r²SCAN+rVV10 gives a freestanding HfO₂ membrane with (1̄11) faces and 6 cation layers, derived from the monoclinic P21/c polymorph (bare, doped with 1 Al for Hf and 1 F for O per 44 Å² cell, dopants in the middle layers) (remark: not checked against measurements) an average bond-vector change from doping in the 1-from-surface cation layer, both-face mean of 0.02 Å, an average bond-vector change from doping in the 2-from-surface cation layer, both-face mean of 0.04 Å and an average bond-vector change from doping in the 3-from-surface cation layer, both-face mean of 0.15 Å.